{"formula": "C4TaTi3", "sg": "Pm-3m, cubic", "case": "(100) slab", "xc": "r²SCAN", "DFT-r2SCAN adsorption energy of atomic fluorine [eV]": -1.00}